First-principles data

Fe2MoO5 (space group P21/m) was studied in r²SCAN+U, where its magnetisation with spins free to turn equals 0.00 T and its net moment per magnetic atom with spins free to turn equals 0.00 μB.
MnZrN2 (space group P3m1) was studied in r²SCAN, where its magnetisation with spins free to turn equals 0.00 T and its net moment per magnetic atom with spins free to turn equals 0.00 μB.